DFT results

## tetragonal Sr3PbSe4 [#123], +1% biaxial strain in the (001) plane, other dimensions held
HSE results
calculated smallest direct gap: 1.833 eV